First-principles data

At the DFT-r2SCAN level, a neutral Co-on-Fe antisite defect (Co_{Fe}) (site 1 of 2) in Co2 Fe1 Zr1 (space group C2/m) (vs. pure elements, 36 atoms/cell) shows a formation enthalpy of 0.13 eV.
At the DFT-PBEsol level, a neutral vacancy on the F sublattice (V_{F}) (5-fold site) in F7 Fr1 Tl2 (space group Cmmm) (vs. pure elements, 30 atoms/cell) shows a formation enthalpy of 2.43 eV.